We ran rev-vdW-DF2 on Ni(PF3) on the Al-terminated (100) surface of NiAl and found that its shortest Ni–Al bond length between adsorbate and surface is 2.31 Å, its shortest nickel-nickel bond from adsorbate to surface is 2.57 Å, its adsorbate Ni–P bond length is 2.04 Å and its maximum F–P bond distance in the adsorbate is 1.59 Å.